{"formula": "barium calcium tin telluride (Ba2CaSnTe4)", "sg": "P2/m", "case": "holes", "xc": "r²SCAN + SOC", "S (300 K, doping 1e+18 cm⁻³) [uV/K]": 525, "S (300 K, doping 1e+19 cm⁻³) [uV/K]": 337, "S (300 K, doping 1e+20 cm⁻³) [uV/K]": 203, "S (300 K, doping 1e+21 cm⁻³) [uV/K]": 86}